Computed values

## monoclinic Sr3Si2As4 in C2/c, C incorporated on the As sublattice, 8f site at (0.25, 0.2, 0.28)
r²SCAN+rVV10 with HSE06 band edges results
remark: further charges may be stable
transition level above valence band (0/-1): 0.43 eV
transition level below conduction band (0/-1): 1.06 eV